First-principles data

[optPBE-vdW] rhombohedral CsGdS₂ in R3̄m, rhombohedral, point defect Rb_Cs, 1 in 7 (remark: doubtful: it includes the strain energy of another functional's geometry): substitutional energy = 0.01 eV